Simulation summary

AuTlI2 (C2/m), uniaxial strain ∥ [001]: -0.5% by DFT (r2SCAN) (remark: doubtful: two programs disagree under PBEsol) => unit cell dimension a 9.633 angstrom